Computed values

Compound & Symmetry & Case & Functional & Remark & Result & measured \\
\hline
WZrSe$_4$ & - & ultrathin sheet & PBEsol & - & E$_{vac}$ − E$_F$ 4.92 eV & - \\
CsO$_3$Cl & R3m, rhombohedral & (11-20)-plane biaxial strain: +1.5% & PBE0@PBE & - & calculated band gap 7.86 eV & - \\
ε-Fe2N-type tungsten semicarbide & - & (0001)-plane biaxial strain: -0.75% & PBEsol & - & cell volume per atom 12.3 Å³ per atom & - \\
CdSiMoO$_6$ & P312, trigonal & +3.6% [1-100] uniaxial strain & PBEsol & - & a 5.047 Å; unit-cell parameter c 4.748 Å; crystal density 5.418 g/cm³; average nearest-neighbor distance ⟨d$_{NN}$⟩ 1.861 Å; min. Cd–1NN distance 2.285 Å; first-shell Cd bond distance (max.) 2.378 Å & - \\
Pt$_3$CoHf$_2$Si$_4$ & P-4m2, tetragonal & +4.5% biaxial strain in (001), no Poisson relaxation & PBE & - & average DOS within approximately ±0.2 eV of the Fermi level 0.561 states/eV per atom; spin polarisation near the Fermi level -4.21 %; highest spin moment of any atom 0.979 Bohr magnetons; E(ε) − E(0) 58.27 meV atom⁻¹; average in-plane stress (σ$_{xx}$ + σ$_{yy}$)/2 (tensile > 0) 12.27 GPa & - \\
TaTiGeSi$_3$ & C222, orthorhombic & - & PET-OMat-S (machine-learned potential) & without LO-TO splitting & highest Γ-point phonon frequency 407 cm-1 & - \\
PtCrS$_4$ & P2/m, monoclinic & -0.75% [001] uniaxial strain & rev-vdW-DF2 & - & average DOS within approximately ±0.2 eV of the Fermi level 0.440 states/eV per atom; spin polarisation near the Fermi level 41.24 %; highest spin moment of any atom 2.491 Bohr magnetons; E(ε) − E(0) 0.367 meV atom⁻¹; uniaxial normal stress (compression negative) -0.792 GPa & - \\
ordered ZnSe$_{0.75}$Te$_{0.25}$ & P3m1, trigonal & - & LDA & - & formation energy from the elements -0.59 eV/atom & - \\
SnGeSi$_2$O$_8$ & Pmmm, orthorhombic & (001)-plane biaxial strain: +3% & PBE & - & calculated band gap 1.12 eV & - \\
Sn$_4$Cu & Ccce, orthorhombic & (001)-plane biaxial strain: +2% & CHGNet 0.3.0 (machine-learned potential) & - & E(ε) − E(0) 1.479 meV atom⁻¹; average in-plane stress (σ$_{xx}$ + σ$_{yy}$)/2 (tensile > 0) 0.471 GPa & - \\
Cr$_2$Cs$_6$O$_5$ & Cm, monoclinic & +1% [100] uniaxial strain, lateral dimensions fixed & PBE & - & highest spin moment of any atom 1.954 Bohr magnetons; E(ε) − E(0) 0.207 meV atom⁻¹; uniaxial normal stress (compression negative) 0.334 GPa & - \\
MoTiSeTe$_3$ & - & ultrathin sheet & WC & - & average DOS within approximately ±0.2 eV of the Fermi level 0.609 states/eV per atom & - \\
SnPbO$_2$ & R3m, rhombohedral & (0001)-plane biaxial strain: -3% & PBE & - & a 3.684 Å; unit-cell parameter c 18.83 Å; crystal density 8.058 g/cm³; average nearest-neighbor distance ⟨d$_{NN}$⟩ 2.226 Å; min. Pb–1NN distance 2.398 Å; first-shell Pb bond distance (max.) 2.398 Å & - \\
cubic potassium antimonide & - & at 3 GPa & LDA & - & conduction-band effective mass 0.16 m_0 & - \\
yttrium oxyselenide & P-3m1, trigonal & -1% [0001] uniaxial strain & SevenNet-l3i5 (machine-learned potential) & - & cell volume per atom 17.6 Å³ per atom & - \\
Cu$_2$NiO$_4$ & I4$_1$/a, tetragonal & - & revPBE & doubtful: it includes the strain energy of another functional's geometry & formation energy from the elements -0.35 eV/atom & - \\
MnNa$_5$SO$_2$ & P4/mmm, tetragonal & - & PBE & - & crystal density 2.195 g/cm³; average nearest-neighbor distance ⟨d$_{NN}$⟩ 2.246 Å; a 4.609 Å; unit-cell parameter c 8.332 Å; avg. NN distance at the Mn site (2 neighbors) 1.847 Å & - \\
Cu$_5$Ta$_2$Ti$_3$ & P3m1, trigonal & - & EAM (force field) & - & lowest q = 0 optical phonon frequency ν$_{opt}$ (minus sign if imaginary) -26.05 cm-1 & - \\
WSeTe & Cm, monoclinic & (001)-plane biaxial strain: -0.8% & rVV10 & - & directionally averaged hole effective mass (harmonic mean) 1.196 m_0; E(ε) − E(0) 1.038 meV atom⁻¹; average in-plane stress (σ$_{xx}$ + σ$_{yy}$)/2 (tensile > 0) -0.887 GPa & - \\
antifluorite lithium telluride & Fm-3m, cubic & - & GW (G0W0@PBE) & - & calculated band gap 3.78 eV & - \\
hexagonal yttria & P-3m1, trigonal & - & GW (G0W0@PBE) & - & calculated band gap 5.71 eV & Y2O3 (cubic, Ia-3): band gap 5.6 eV \\
ordered Zr$_{0.25}$Hf$_{0.75}$O$_2$ & Immm, orthorhombic & - & SevenNet-0 (machine-learned potential) & - & lowest q = 0 optical phonon frequency ν$_{opt}$ (minus sign if imaginary) 74.13 cm-1 & - \\
TiZrN & Pmn2$_1$, orthorhombic & - & PBE & - & a 3.176 Å; b lattice parameter 5.203 Å; unit-cell parameter c 5.200 Å; crystal density 5.916 g/cm³; average nearest-neighbor distance ⟨d$_{NN}$⟩ 2.152 Å & - \\
ordered W$_{0.5}$Mo$_{0.5}$O$_3$ & P2$_1$/m, monoclinic & at 12 GPa & SevenNet-0 (machine-learned potential) & - & cell volume per atom 13.7 Å³ per atom & - \\